Q: What does DD-PBE0 on HSE06 geometries give for a Ga atom occupying a Zr lattice site next to a Ti atom occupying a Zr lattice site in monoclinic ZrO2 (space group P2_1/c) (charge 0, spin 1/2, about C1 symmetry, nucleus: Ti with 7 O at 1.85 to 2.48 Å, part of the defect, 1.96 Å from the atom with the most spin) (remark: transition-metal guests' couplings missed their lab check; a lower, rearranged state exists; the orbital term is left out, and may be large)?
A: The axial component of the ⁴⁷Ti hyperfine tensor, (A∥ − a_iso)/2 is 0.21 MHz.

Task: estimate the r²SCAN result for a (11-20)-oriented surface of Ni2Al3 (space group P-3m1) (Ni2Al3-type structure, 16.0 Å relaxed slab in a 1×1 cell, cleaved where adjacent planes are 2.00 Å apart, Ni and Al exposed on both sides, for the Ni 0.11 Å below the outermost atomic position).
Answer: vertical shift from the bulk lattice site (positive towards the vacuum) -0.07 Å, lateral atomic relaxation from the bulk-truncated position 0.03 Å, Bader charge -2.31 e and nearest Ni–Al separation 2.357 Å

Q: What does RPBE give for Nb_6 cluster on clean Si-Co-Si-trilayer-terminated CoSi2(111) (lowest-energy structure found, unreacted with the surface) (remark: the same calculation in r2SCAN+rVV10 missed its lab check; a larger cell may hold a lower, longer shape)?
A: The −E_form per atom of the adsorbed cluster, relative to isolated adatoms (positive = stable) is -0.84 eV, the E/atom above the bulk metal is 0.39 eV and the per-atom atomization energy of the supported cluster, to free atoms and the bare surface is 5.99 eV.

Q: What does optB88-vdW//rev-vdW-DF2 give for ring opening of adsorbed cyclo[C(CH2C)CHCHCHCH] to CHCHCHCHCCH2C* on Ir(100) (remark: the same calculation in rev-vdW-DF2 missed its lab check)?
A: The activation energy from the adsorbed reactant is 1.14 eV.

Task: estimate the r²SCAN result for Cl on S's site next to interstitial H in 2H-MoS2 (space group P63/mmc) (2H polytype, at the measured lattice, charge -1, Cs symmetry, local vibrational mode: the 2nd highest of 4).
Answer: proportion of the vibrational mode's kinetic energy localised on the hydrogen of the defect 0.99 and inclination to the c axis of the motion of the hydrogen atom in the defect 20 °

Q: What does LAK on r²SCAN geometries give for an O atom (bonded to 2 Ga and 1 Zn; 2.85 Å from the defect) at interstitial H (charge -1; as H on metal; nearest metals Ga at 1.5 Å, Zn at 2.3 Å, Ga at 3.1 Å, Ga at 3.2 Å and Ga at 3.2 Å) in amorphous In-Ga-Zn oxide (In:Ga:Zn = 1:2:1) (remark: such values missed their lab check; a learned potential made the glass; usually not the lowest form at this charge)?
A: The ¹⁷O QCC (C_Q) is 4.94 MHz.

Q: What does rev-vdW-DF2 give for the reaction 2 Zn(C2H5)2(g) + WO2Cl2(g) → W(s) + 2 Zn(C2H5)Cl(g) + C2H4(g) + 2 CO(g) + 3 H2(g) (remark: this method missed its lab check, putting depositions too far uphill)?
A: The ZPE-uncorrected reaction energy (electronic energies only) is 3.66 eV, the thermodynamic driving force as ΔG of reaction at 200 °C, each gas at 1 bar is -0.18 eV, the thermodynamic driving force as ΔG of reaction at 300 °C, each gas at 1 bar is -0.84 eV and the thermodynamic driving force as ΔG of reaction at 400 °C, each gas at 1 bar is -1.50 eV.

Task: estimate the GGA-PBEsol result for P42/nmc tetragonal ZrO2, Al on 12.5% of cation sites, compensating O vacancies on 3.12% of O sites (on a (001) polar-phase template at 0% epitaxial strain, in its own energetically favored orientation, one Zr28Al4O62 quasirandom configuration) (remark: not checked against measurements; the tetragonal cell is distorted, and is tetragonal only on average).
Answer: short lattice constant of the pseudocubic cell 5.009 Å, intermediate axis length of the pseudocubic unit cell 5.047 Å and longest pseudocubic lattice parameter 5.261 Å

Q: What does r²SCAN+rVV10 give for a C atom (bonded to H and 3 F) of intact adsorbed CHF3 on bare cubic TaN(100), distorted (coverage 0.65 per nm²) (remark: the thin slab distorts; the surface is metastable, as it has a lower form)?
A: The C–H bond length is 1.09 Å, the min. C-F bond distance is 1.32 Å, the longest C–F bond is 1.38 Å and the height along the surface normal, measured from the adsorbate-free slab's topmost heavy atom is 2.7 Å.

Q: What does HSE06 ΔSCF give for a C atom (bonded to 4 Si at 1.85 to 1.94 Å; 2.9 Å from the defect's centre; 0.7 Å into the 4H-SiC from the interface) at an O vacancy (charge 0; 2.2 Å into the amorphous SiO2 from the interface) in a stack of SiO2 on (11-20) 4H-SiC (remark: atoms' shifts narrowly missed their lab check; one small model of the interface)?
A: The C 1s XPS chemical shift from the mean binding energy in the defect-free 4H-SiC interior is 0.14 eV.

Q: What does r²SCAN + Kubo-Greenwood on PBEsol geometries give for Ru randomly substituted for Al in Al (space group Fm-3m) (defect-to-lattice-site ratio 5.8:100, frozen ions, orientationally averaged)?
A: The residual resistivity ρ_0 is 34.6 uOhm cm and the residual resistivity per unit defect concentration is 6.0 μΩ cm per % of sites.

Task: estimate the G0W0@ωB97X-D3(BJ)//ωB97X-D3(BJ) result for gaseous V(OMe)3 (name: trimethoxovanadium) (remark: not checked against measurements).
Answer: ionization energy of occupied level 13, counted from the highest, degenerate levels grouped 15.4 eV, ionization energy of occupied level 14, counted from the highest, degenerate levels grouped 15.5 eV, ionization energy of occupied level 15, counted from the highest, degenerate levels grouped 15.9 eV, ionization energy of occupied level 16, counted from the highest, degenerate levels grouped 21.7 eV, ionization energy of occupied level 17, counted from the highest, degenerate levels grouped 22.1 eV and ionization energy of occupied level 18, counted from the highest, degenerate levels grouped 29.9 eV

Task: estimate the HSE06+D3(BJ) result for an S vacancy near the interface of amorphous Al2O3 on one-layer MoS2 (1.5 Å into the 2D MoS2 monolayer from interface 2, 3 Mo nearest neighbours) (remark: one site in one model; a nearby site is lower; a lower state of another sort isn't counted; a broken-symmetry spin state; this method missed its lab check; includes rebonding).
Answer: ΔQ between the relaxed geometries of charge states -1 and -2 2.9 amu^½ Å

Task: estimate the PBEsol on HSE06 geometries result for a Li atom occupying an Al lattice site in wurtzite AlN (space group P6_3mc) (charge state -1, total spin 1/2, approximate point group C3v).
Answer: N↑ − N↓ summed over all Al atoms 0.02 electrons, N↑ − N↓ summed over all Li atoms 0.02 electrons and N↑ − N↓ summed over all N atoms 0.96 electrons

Q: What does PBEsol on HSE06 geometries give for a Mg atom occupying a B lattice site in h-BN (q = 0, S = 1/2, approximately C1 symmetry, experimental lattice)?
A: The N↑ − N↓ summed over all B atoms is 0.05 electrons, the N↑ − N↓ summed over all Mg atoms is 0.01 electrons and the N↑ − N↓ summed over all N atoms is 0.94 electrons.

Task: estimate the transition-state theory on HSE06-D3(BJ)//r²SCAN+rVV10 result for the etch step (*O)3Si(OH) + HF(g) + H2O(g) → (*O)2SiF(OH) + *OH + H2O(g) (HF breaking the Si-O back bond, with H2O as the proton's relay) on amorphous SiO2 with 1.4 free OH per nm² (at the Si that starts bonded to O at 1.62, O at 1.63, O at 1.65 and O at 1.66 Å, whose 1.66 Å bond breaks, 1.45 nm² cell) (remark: r2SCAN+rVV10 missed its lab check on barriers; one patch of a glass that a learned potential made; one site of one small amorphous model; the surface is metastable, as it has a lower form).
Answer: log10(k/s⁻¹) for barrier crossing from the adsorbed state at 25 °C 0.2, log10(k/s⁻¹) for barrier crossing from the adsorbed state at 250 °C 5.2 and log10(k/s⁻¹) for barrier crossing from the adsorbed state at 600 °C 7.8